First-principles data

amorphous In72Mg28 oxide
functional: r2SCAN+rVV10
remark: a learned potential made the glass
electronic dielectric constant: 4.14
static dielectric constant: 14.8